| Crystal | Case | Method | Remark | O K-edge absorption onset at a cross section of 0.25 Mb [eV] | E_centroid (O K-edge XAS, 528–548 eV) [eV] | E_peak (O K-edge XAS, peak 1 of 5) [eV] | Photon energy of O K-edge absorption peak 2 of 5 [eV] | O K-edge absorption peak energy (3rd of 5 peaks) [eV] | Energy position of peak 4 of 5 in the O K-edge X-ray absorption near-edge structure [eV] |
|---|---|---|---|---|---|---|---|---|---|
| InGaZnO4 with an amorphous structure | O atom (of a hydroxyl; neighbours Zn at 1.99 Å (which has 4 O), Zn at 2.04 Å (6 O), In at 2.15 Å (6 O); H at 1.007 Å; 1.01 Å from the defect) at interstitial H (charge +1; as a hydroxyl; nearest metals Zn at 2.3 Å, Zn at 2.3 Å, Zn at 2.6 Å, Zn at 2.6 Å and In at 2.8 Å), 1 eV smearing, energy calibration from the experimental ZnO peak position | r2SCAN with a full core hole | such values missed their lab check; a learned potential made the glass | 533.40 | 540.09 | 535.3 | 537.5 | 539.5 | 540.9 |